Computed values

| Formula | Space group | Method | Result |
|---|---|---|---|
| Ni3SiB | C2/m | DFT (r2SCAN) | plasma frequency 3.29 eV; rms Fermi velocity 3.83 ×10⁵ m/s; resistivity times mean free path 18.9 ×10⁻¹⁶ Ω m²; lowest plasma frequency 2.47 eV; highest plasma frequency 4.15 eV; resistivity times mean free path along best axis 12.8 ×10⁻¹⁶ Ω m² |
| Cu5NiSc6 | Cmmm | DFT (r2SCAN) | plasma frequency 4.65 eV; rms Fermi velocity 4.76 ×10⁵ m/s; resistivity times mean free path 11.4 ×10⁻¹⁶ Ω m²; lowest plasma frequency 4.33 eV; highest plasma frequency 5.10 eV; resistivity times mean free path along best axis 9.89 ×10⁻¹⁶ Ω m² |
| MnBi2Ba3O9 | P-3m1 | r2SCAN+U | plasma frequency 1.59 eV; rms Fermi velocity 4.33 ×10⁵ m/s; resistivity times mean free path 94.0 ×10⁻¹⁶ Ω m²; lowest plasma frequency 1.56 eV; highest plasma frequency 1.60 eV; resistivity times mean free path along best axis 87.9 ×10⁻¹⁶ Ω m² |
| Mn3Ge2 | R-3m | DFT (r2SCAN) | plasma frequency 1.89 eV; rms Fermi velocity 2.25 ×10⁵ m/s; resistivity times mean free path 33.1 ×10⁻¹⁶ Ω m²; lowest plasma frequency 1.78 eV; highest plasma frequency 2.08 eV; resistivity times mean free path along best axis 28.2 ×10⁻¹⁶ Ω m² |
| AlAuCu6 | P-6m2 | DFT (r2SCAN) | plasma frequency 6.70 eV; rms Fermi velocity 9.06 ×10⁵ m/s; resistivity times mean free path 10.3 ×10⁻¹⁶ Ω m²; lowest plasma frequency 6.20 eV; highest plasma frequency 7.59 eV; resistivity times mean free path along best axis 8.25 ×10⁻¹⁶ Ω m² |
| Ga3Ti2Hf3 | P63/mcm | DFT (r2SCAN) | plasma frequency 2.13 eV; rms Fermi velocity 2.39 ×10⁵ m/s; resistivity times mean free path 28.4 ×10⁻¹⁶ Ω m²; lowest plasma frequency 1.87 eV; highest plasma frequency 2.56 eV; resistivity times mean free path along best axis 21.6 ×10⁻¹⁶ Ω m² |
| AlIrMnCr | F-43m | DFT (r2SCAN) | plasma frequency 3.82 eV; rms Fermi velocity 4.19 ×10⁵ m/s; resistivity times mean free path 15.7 ×10⁻¹⁶ Ω m²; spin polarisation of current 94 % |
| Cu2RhNi2 | C2/m | DFT (r2SCAN) | plasma frequency 4.63 eV; rms Fermi velocity 3.14 ×10⁵ m/s; resistivity times mean free path 9.34 ×10⁻¹⁶ Ω m²; lowest plasma frequency 4.13 eV; highest plasma frequency 5.11 eV; resistivity times mean free path along best axis 8.26 ×10⁻¹⁶ Ω m² |
| Sn4Au4Sr3 | Immm | DFT (r2SCAN) | plasma frequency 4.18 eV; rms Fermi velocity 6.82 ×10⁵ m/s; resistivity times mean free path 20.1 ×10⁻¹⁶ Ω m²; lowest plasma frequency 2.48 eV; highest plasma frequency 4.87 eV; resistivity times mean free path along best axis 15.0 ×10⁻¹⁶ Ω m² |
| Rh2Ni6W | C2/m | DFT (r2SCAN) | plasma frequency 3.86 eV; rms Fermi velocity 2.70 ×10⁵ m/s; resistivity times mean free path 10.1 ×10⁻¹⁶ Ω m²; lowest plasma frequency 3.27 eV; highest plasma frequency 4.19 eV; resistivity times mean free path along best axis 8.79 ×10⁻¹⁶ Ω m² |
| Co6Mn5Cr | Immm | DFT (r2SCAN) | plasma frequency 3.13 eV; rms Fermi velocity 3.01 ×10⁵ m/s; resistivity times mean free path 17.0 ×10⁻¹⁶ Ω m²; lowest plasma frequency 2.99 eV; highest plasma frequency 3.30 eV; resistivity times mean free path along best axis 14.9 ×10⁻¹⁶ Ω m² |
| GaTa2Sb3 | P-4m2 | DFT (r2SCAN) | plasma frequency 2.01 eV; rms Fermi velocity 3.20 ×10⁵ m/s; resistivity times mean free path 44.2 ×10⁻¹⁶ Ω m²; lowest plasma frequency 1.75 eV; highest plasma frequency 2.13 eV; resistivity times mean free path along best axis 37.8 ×10⁻¹⁶ Ω m² |
| Ag4Al5 | Cm | DFT (r2SCAN) | plasma frequency 6.62 eV; rms Fermi velocity 9.72 ×10⁵ m/s; resistivity times mean free path 11.6 ×10⁻¹⁶ Ω m²; lowest plasma frequency 5.81 eV; highest plasma frequency 7.19 eV; resistivity times mean free path along best axis 10.1 ×10⁻¹⁶ Ω m² |
| Zn3AuHf4 | Pmm2 | DFT (r2SCAN) | plasma frequency 3.87 eV; rms Fermi velocity 3.92 ×10⁵ m/s; resistivity times mean free path 13.4 ×10⁻¹⁶ Ω m²; lowest plasma frequency 2.11 eV; highest plasma frequency 4.81 eV; resistivity times mean free path along best axis 9.42 ×10⁻¹⁶ Ω m² |
| YLa3Ba4Te8 | R-3m | r2SCAN+rVV10 | plasma frequency 3.38 eV; rms Fermi velocity 5.75 ×10⁵ m/s; resistivity times mean free path 25.9 ×10⁻¹⁶ Ω m²; lowest plasma frequency 3.16 eV; highest plasma frequency 3.48 eV; resistivity times mean free path along best axis 24.7 ×10⁻¹⁶ Ω m² |
| NbFe3B2 | Cmmm | DFT (r2SCAN) | plasma frequency 4.07 eV; rms Fermi velocity 3.16 ×10⁵ m/s; resistivity times mean free path 10.5 ×10⁻¹⁶ Ω m²; lowest plasma frequency 3.08 eV; highest plasma frequency 4.80 eV; resistivity times mean free path along best axis 8.21 ×10⁻¹⁶ Ω m² |
| Ga2RhSr2 | C2/m | DFT (r2SCAN) | plasma frequency 2.92 eV; rms Fermi velocity 3.95 ×10⁵ m/s; resistivity times mean free path 24.9 ×10⁻¹⁶ Ω m²; lowest plasma frequency 1.61 eV; highest plasma frequency 3.98 eV; resistivity times mean free path along best axis 14.7 ×10⁻¹⁶ Ω m² |
| HfZrCTe | P63mc | DFT (r2SCAN) | plasma frequency 3.39 eV; rms Fermi velocity 6.50 ×10⁵ m/s; resistivity times mean free path 28.5 ×10⁻¹⁶ Ω m²; lowest plasma frequency 3.03 eV; highest plasma frequency 3.56 eV; resistivity times mean free path along best axis 25.2 ×10⁻¹⁶ Ω m² |
| CuLa2Ge3 | P-6m2 | DFT (r2SCAN) | plasma frequency 3.67 eV; rms Fermi velocity 5.68 ×10⁵ m/s; resistivity times mean free path 22.7 ×10⁻¹⁶ Ω m²; lowest plasma frequency 1.34 eV; highest plasma frequency 4.40 eV; resistivity times mean free path along best axis 16.1 ×10⁻¹⁶ Ω m² |
| Np2Rb2S5 | Cmce | r2SCAN+rVV10 | plasma frequency 0.33 eV; rms Fermi velocity 1.92 ×10⁵ m/s; resistivity times mean free path 937 ×10⁻¹⁶ Ω m²; lowest plasma frequency 0.02 eV; highest plasma frequency 0.41 eV; resistivity times mean free path along best axis 624 ×10⁻¹⁶ Ω m² |
| Mn2La2C2N | C2/m | DFT (r2SCAN) | plasma frequency 2.34 eV; rms Fermi velocity 2.80 ×10⁵ m/s; resistivity times mean free path 26.1 ×10⁻¹⁶ Ω m²; lowest plasma frequency 1.53 eV; highest plasma frequency 3.25 eV; resistivity times mean free path along best axis 14.4 ×10⁻¹⁶ Ω m² |
| Ga2Cu4Sc3 | C2/m | DFT (r2SCAN) | plasma frequency 4.20 eV; rms Fermi velocity 4.78 ×10⁵ m/s; resistivity times mean free path 14.0 ×10⁻¹⁶ Ω m²; lowest plasma frequency 3.45 eV; highest plasma frequency 4.59 eV; resistivity times mean free path along best axis 11.7 ×10⁻¹⁶ Ω m² |
| ZrNi3S3 | R-3 | DFT (r2SCAN) | plasma frequency 2.08 eV; rms Fermi velocity 3.28 ×10⁵ m/s; resistivity times mean free path 38.5 ×10⁻¹⁶ Ω m²; lowest plasma frequency 1.14 eV; highest plasma frequency 2.42 eV; resistivity times mean free path along best axis 28.6 ×10⁻¹⁶ Ω m² |
| Ni2Ti2Hf | P4/mbm | DFT (r2SCAN) | plasma frequency 2.57 eV; rms Fermi velocity 1.99 ×10⁵ m/s; resistivity times mean free path 16.8 ×10⁻¹⁶ Ω m²; lowest plasma frequency 2.19 eV; highest plasma frequency 3.21 eV; resistivity times mean free path along best axis 11.1 ×10⁻¹⁶ Ω m² |
| Fe4WSc | F-43m | DFT (r2SCAN) | plasma frequency 3.25 eV; rms Fermi velocity 2.68 ×10⁵ m/s; resistivity times mean free path 13.3 ×10⁻¹⁶ Ω m²; spin polarisation of current -31 % |
| CoBaSb2 | Cmcm | r2SCAN+rVV10 | plasma frequency 2.14 eV; rms Fermi velocity 3.08 ×10⁵ m/s; resistivity times mean free path 36.4 ×10⁻¹⁶ Ω m²; lowest plasma frequency 1.99 eV; highest plasma frequency 2.27 eV; resistivity times mean free path along best axis 34.2 ×10⁻¹⁶ Ω m² |
| Au2PtIn | P4/mmm | DFT (r2SCAN) | plasma frequency 6.61 eV; rms Fermi velocity 7.56 ×10⁵ m/s; resistivity times mean free path 9.70 ×10⁻¹⁶ Ω m²; lowest plasma frequency 5.57 eV; highest plasma frequency 7.08 eV; resistivity times mean free path along best axis 9.34 ×10⁻¹⁶ Ω m² |
| Sr2NiFeO6 | Fm-3m | r2SCAN+U | plasma frequency 3.55 eV; rms Fermi velocity 4.00 ×10⁵ m/s; resistivity times mean free path 19.2 ×10⁻¹⁶ Ω m²; spin polarisation of current 69 % |
| Al4Au4Y3 | Immm | DFT (r2SCAN) | plasma frequency 4.47 eV; rms Fermi velocity 5.76 ×10⁵ m/s; resistivity times mean free path 14.9 ×10⁻¹⁶ Ω m²; lowest plasma frequency 3.35 eV; highest plasma frequency 5.61 eV; resistivity times mean free path along best axis 9.76 ×10⁻¹⁶ Ω m² |
| Ba2Pd6GaAl | R-3m | DFT (r2SCAN) | plasma frequency 0.50 eV; rms Fermi velocity 1.95 ×10⁵ m/s; resistivity times mean free path 432 ×10⁻¹⁶ Ω m²; lowest plasma frequency 0.33 eV; highest plasma frequency 0.57 eV; resistivity times mean free path along best axis 344 ×10⁻¹⁶ Ω m² |
| PtIrRuTi | Pmmm | DFT (r2SCAN) | plasma frequency 5.74 eV; rms Fermi velocity 4.70 ×10⁵ m/s; resistivity times mean free path 7.91 ×10⁻¹⁶ Ω m²; lowest plasma frequency 4.90 eV; highest plasma frequency 6.28 eV; resistivity times mean free path along best axis 7.08 ×10⁻¹⁶ Ω m² |
| Rh2Y2Ge | C2/c | DFT (r2SCAN) | plasma frequency 3.00 eV; rms Fermi velocity 3.28 ×10⁵ m/s; resistivity times mean free path 19.3 ×10⁻¹⁶ Ω m²; lowest plasma frequency 2.17 eV; highest plasma frequency 3.75 eV; resistivity times mean free path along best axis 13.4 ×10⁻¹⁶ Ω m² |